{"formula": "reaction NiCp(NO)* → Ni(NO)* + (Cp)* on Si-terminated NiSi2(111) precovered with 7.8 H per nm²", "case": "1.15 nm² surface supercell", "xc": "RPBE//rev-vdW-DF2", "remark": "the layer rearranges into a higher form than its reference, and a lower one may exist; the path may rise further; only an estimate, as no saddle converged", "TS energy vs. gas-phase reactant [eV]": 2.42}
{"formula": "α-aluminum oxide", "case": "pair made of La at the Al position and C at the O position, charge -1, spin 1/2, about C1 symmetry, nucleus: La with 7 O at 2.15 to 3.03 Å and 1 C at 2.32 Å, part of the defect, 2.32 Å from the atom with the most spin", "xc": "HSE06", "remark": "the isotropic part lacks core polarization", "¹³⁹La Fermi contact hyperfine coupling [MHz]": 552, "lanthanum-139 axial hyperfine parameter b (with A∥ = a + 2b) [MHz]": 59.8}
{"formula": "(010) β-Ga2O3 hydroxylated to 5.8 bridging and 5.8 terminal OH/nm²", "case": "surface Ga atom (bonded to 5 O, and to O of the adsorbate; 1.7 Å below the adsorbate-free surface's top heavy atom) beside the adsorbed product of the step O-ZnEt* + H2O → O-Zn(OH)* + C2H6 (earlier: ZnEt2 binds at O-H and loses Et as C2H6), θ = 0.73 nm⁻²", "xc": "PBEsol ΔSCF on r2SCAN+rVV10 geometries", "remark": "its lab check passed, but had no case like this; its calibration, in a metal, may not carry over; the product may have lower forms", "Ga 2p3/2 core-level binding energy (CLBE, from the surface's pre-adsorption vacuum level, aligned to one measured peak) [eV]": 1122.33}
{"formula": "fluorinated monoclinic-HfO2(001) slab with 7.6 bridging F atoms/nm²", "case": "recoil ejection of HfF from the surface, collective outward surface-normal recoil of 14.26 eV on HfF with its co-shared ligands, 4 Hf-O, 1 Hf-F and 1 F-Hf substrate bonds, Hf 1.13 Å below the highest atom, 1.06 nm² cell, 0 K, one trajectory, ejecta = kicked atoms and ligands that came along, less those that separated", "xc": "r2SCAN molecular dynamics", "remark": "may be off, as the trajectory didn't conserve energy well", "μ of the departing fragment within its integration spheres at 184.87 fs [μB]": 0.00, "μ of the departing fragment within its integration spheres at 247.78 fs [μB]": 0.00}